Calculated properties

With HSE06, we obtain for LaCuSi (lanthanum copper silicide) [No. 71] a calculated bandgap of 0.00 eV.